Simulation summary

We ran r2SCAN on Cd4MgO5 in I-4 and found that its mean longitudinal polar phonon is 58 meV.
We ran r2SCAN on LiGaO2 in Pna21 and found that its mean longitudinal polar phonon is 83 meV.
We ran r²SCAN+rVV10 and r²SCAN on Au3VSe4 in P-43m and found that its mean longitudinal polar phonon is 14 meV.
We ran r²SCAN+rVV10 and r²SCAN on Ba4BiOSb in I4mm and found that its mean longitudinal polar phonon is 20 meV.
When Mg6NiO8 in Fm-3m is calculated with r²SCAN+U, the mean longitudinal polar phonon is 78 meV.
When Al2CaTe4 in P4/nbm is calculated with r²SCAN+rVV10 and r²SCAN, the mean longitudinal polar phonon is 25 meV.
When orthorhombic Ca2Ge is calculated with r2SCAN, the mean longitudinal polar phonon is 23 meV.
When P2Se6Zn2 in C2/m is calculated with r²SCAN+rVV10 and r²SCAN, the mean longitudinal polar phonon is 19 meV.
When tetragonal Ru2Si3 is calculated with r2SCAN, the mean longitudinal polar phonon is 33 meV.
When OSSrZn in P63mc is calculated with r2SCAN, the mean longitudinal polar phonon is 45 meV.
When rhombohedral Br3CsGe in R3m is calculated with r²SCAN+rVV10 and r²SCAN, the mean longitudinal polar phonon is 20 meV.
We ran r2SCAN on half-Heusler HfPdSn in F-43m and found that its mean longitudinal polar phonon is 24 meV.
We ran r²SCAN+rVV10 and r²SCAN on GeTe4Zr in Cmc21 and found that its mean longitudinal polar phonon is 16 meV.
When HfOSe in P213 is calculated with r2SCAN, the mean longitudinal polar phonon is 47 meV.
We ran r2SCAN on Ba2MgO3 in C2/c and found that its mean longitudinal polar phonon is 48 meV.
We ran r²SCAN+rVV10 and r²SCAN on MgIn2Te4 in P-42m and found that its mean longitudinal polar phonon is 21 meV.
When V2O5 in Cc is calculated with r2SCAN, the mean longitudinal polar phonon is 85 meV.
We ran r2SCAN on Ga3PSe3 in Pmn21 and found that its mean longitudinal polar phonon is 28 meV.
When MgSe4Zn3 in P-43m is calculated with r2SCAN, the mean longitudinal polar phonon is 32 meV.
When MgS5Sr2Zr in Cmc21 is calculated with r2SCAN, the mean longitudinal polar phonon is 32 meV.
When P2Se6TbTl in P21 is calculated with r²SCAN+rVV10 and r²SCAN, the mean longitudinal polar phonon is 15 meV.
We ran r2SCAN on gamma-BeLi2O4Si and found that its mean longitudinal polar phonon is 100 meV.
When Y2O2Te in I4/mmm is calculated with r2SCAN, the mean longitudinal polar phonon is 35 meV.
We ran r²SCAN+rVV10 and r²SCAN on In7GaP8 in F-43m and found that its mean longitudinal polar phonon is 43 meV.
We ran r²SCAN+rVV10 and r²SCAN on BaS3Te in Pnma and found that its mean longitudinal polar phonon is 21 meV.
When IrP2 in P21/c is calculated with r2SCAN, the mean longitudinal polar phonon is 46 meV.
When Mg2InNbO6 in R3 is calculated with r2SCAN, the mean longitudinal polar phonon is 79 meV.
When CuDy3S7Si in P63 is calculated with r2SCAN, the mean longitudinal polar phonon is 31 meV.
When Ga2SiSe in I-42d is calculated with r2SCAN, the mean longitudinal polar phonon is 27 meV.
When Na2PdSe2 in Cmc21 is calculated with r2SCAN, the mean longitudinal polar phonon is 21 meV.
When Ba2CdO6W in C2/m is calculated with r2SCAN, the mean longitudinal polar phonon is 59 meV.
When MoSSe in P-3m1 is calculated with r²SCAN+rVV10 and r²SCAN, the mean longitudinal polar phonon is 34 meV.